Computed values

Ti2Pt9Au (space group P4/mmm)
functional: r2SCAN meta-GGA
D(E<sub>F</sub>) with spin-orbit interaction: 0.68 per eV per atom

Sc<sub>2</sub>BiTe (space group R3m)
functional: r2SCAN+rVV10
D(E<sub>F</sub>) with spin-orbit interaction: 0.48 per eV per atom

Co<sub>2</sub>Pt<sub>7</sub> (space group Fmmm)
functional: r2SCAN meta-GGA
D(E<sub>F</sub>) with spin-orbit interaction: 0.82 per eV per atom
atomization energy per atom with SOC: 5.14 eV/atom

La<sub>6</sub>BiTe<sub>5</sub> (space group C2/m)
functional: r2SCAN+rVV10
D(E<sub>F</sub>) with spin-orbit interaction: 0.62 per eV per atom

U<sub>2</sub>Ni<sub>2</sub>Sn (space group P4/mbm)
functional: r2SCAN meta-GGA
D(E<sub>F</sub>) with spin-orbit interaction: 0.96 per eV per atom

LaPd4Pt (space group Cmmm)
functional: r2SCAN meta-GGA
D(E<sub>F</sub>) with spin-orbit interaction: 0.76 per eV per atom

FeIrAs<sub>4</sub> (space group P2/m)
functional: r2SCAN meta-GGA
D(E<sub>F</sub>) with spin-orbit interaction: 0.15 per eV per atom

Ir<sub>2</sub>Si (space group Fm-3m)
functional: r2SCAN meta-GGA
D(E<sub>F</sub>) with spin-orbit interaction: 0.79 per eV per atom
atomization energy per atom with SOC: 6.32 eV/atom

Sr<sub>3</sub>Au<sub>4</sub>In (space group Immm)
functional: r2SCAN meta-GGA
D(E<sub>F</sub>) with spin-orbit interaction: 0.47 per eV per atom

Sr3Mg2Au4Ga2 (space group P-3m1)
functional: r2SCAN meta-GGA
D(E<sub>F</sub>) with spin-orbit interaction: 0.53 per eV per atom

ScRh2Sb (space group Fm-3m)
functional: r2SCAN meta-GGA
D(E<sub>F</sub>) with spin-orbit interaction: 0.92 per eV per atom

Ta<sub>4</sub>RhSi (space group P4/mcc)
functional: r2SCAN meta-GGA
D(E<sub>F</sub>) with spin-orbit interaction: 0.94 per eV per atom
atomization energy per atom with SOC: 7.10 eV/atom

CdBi<sub>2</sub> (space group Pnnm)
functional: r2SCAN+rVV10
D(E<sub>F</sub>) with spin-orbit interaction: 0.54 per eV per atom

Ni<sub>7</sub>Au (space group Fm-3m)
functional: r2SCAN meta-GGA
D(E<sub>F</sub>) with spin-orbit interaction: 1.21 per eV per atom

Ba<sub>3</sub>BiZr<sub>2</sub>O<sub>9</sub> (space group P-3m1)
functional: r2SCAN meta-GGA
D(E<sub>F</sub>) with spin-orbit interaction: 0.03 per eV per atom

La<sub>3</sub>Au<sub>2</sub>Si<sub>3</sub> (space group Cmcm)
functional: r2SCAN meta-GGA
D(E<sub>F</sub>) with spin-orbit interaction: 0.79 per eV per atom

Y<sub>2</sub>AuZn<sub>7</sub> (space group P-4m2)
functional: r2SCAN meta-GGA
D(E<sub>F</sub>) with spin-orbit interaction: 0.50 per eV per atom

TiCoPdSn (space group I-4m2)
functional: r2SCAN meta-GGA
D(E<sub>F</sub>) with spin-orbit interaction: 0.40 per eV per atom

AgIn6Bi2 (space group P21/c)
functional: r2SCAN+rVV10
D(E<sub>F</sub>) with spin-orbit interaction: 0.46 per eV per atom

ZrCuSn<sub>2</sub> (space group P4/nmm)
functional: r2SCAN meta-GGA
D(E<sub>F</sub>) with spin-orbit interaction: 0.49 per eV per atom

Y<sub>2</sub>ReC<sub>2</sub> (space group Pnma)
functional: r2SCAN meta-GGA
D(E<sub>F</sub>) with spin-orbit interaction: 0.39 per eV per atom

Sr<sub>3</sub>ScSn<sub>12</sub> (space group P4/mmm)
functional: r2SCAN meta-GGA
D(E<sub>F</sub>) with spin-orbit interaction: 0.39 per eV per atom

Ti<sub>2</sub>AuIn (space group P4/mmm)
functional: r2SCAN meta-GGA
D(E<sub>F</sub>) with spin-orbit interaction: 0.56 per eV per atom

ScPtGaAl (space group Cmc2<sub>1</sub>)
functional: r2SCAN meta-GGA
D(E<sub>F</sub>) with spin-orbit interaction: 0.37 per eV per atom